trigonal NbW3S3Se5 (P3m1), biaxial ε∥ = -1%, (0001) plane by GFN1-xTB (tight binding) (remark: doubtful: it relaxed to a cell whose proportions differ from the given one's by over 8%) -> density of states within about 0.4 eV of the Fermi energy 0.407 states/eV per atom, E_strain 2.143 meV atom⁻¹, mean in-plane stress (negative in compression) -1.997 GPa
trigonal CoPt2Ni9 (P-3m1), biaxial ε∥ = -0.5%, (0001) plane by HSE06 -> density of states within about 0.4 eV of the Fermi energy 0.298 states/eV per atom, degree of spin polarisation around EF -37.97 %, largest local magnetic moment (spin contribution) 2.087 μ_B
trigonal Al3HfRh8 (P3m1) by HSE06 -> density of states within about 0.4 eV of the Fermi energy 0.515 states/eV per atom
Co2PtNi2Al5 (I4mm) by PBEsol -> density of states within about 0.4 eV of the Fermi energy 0.550 states/eV per atom, degree of spin polarisation around EF -0.42 %, largest local magnetic moment (spin contribution) 0.129 μ_B, total energy with respect to the P4mm configuration with 9% unlike-atom pairs 13.68 meV atom⁻¹
tetragonal HfZr2Mg3 (I4/mmm), biaxial ε∥ = -1%, (110) plane by PBEsol -> density of states within about 0.4 eV of the Fermi energy 0.739 states/eV per atom, E_strain 0.433 meV atom⁻¹, mean in-plane stress (negative in compression) -0.391 GPa
orthorhombic Cu2CdSnSe4 (copper cadmium tin selenide) (Ama2) by LDA -> density of states within about 0.4 eV of the Fermi energy 0.360 states/eV per atom
Ru7Si2O12 (C2/c) by PBEsol (remark: doubtful: two programs disagree under PBEsol) -> density of states within about 0.4 eV of the Fermi energy 0.592 states/eV per atom
SbSe (P-3m1), on the lattice of SbTe by r²SCAN+rVV10 -> density of states within about 0.4 eV of the Fermi energy 0.227 states/eV per atom